formula  space group  system  functional  remark  isotropic ⁷³Ge hyperfine coupling a [MHz]  axial ⁷³Ge hyperfine coupling b (A∥ = a + 2b) [MHz]
diamond-cubic Ge  Fd-3m, No. 227  Pt_Ge center, at the measured lattice, charge -1, spin 1/2, about Cs symmetry, nucleus: Ge with 1 Pt at 2.39 Å and 3 Ge at 2.44 to 2.49 Å, 2.39 Å from the atom with the most spin, mean of 2 alike  PBEsol on HSE06 geometries  not a gapped ground state in this method; sensitive to the k-mesh; rough, as it's sensitive to the k-mesh; the isotropic part lacks core polarization  -23.4  -2.14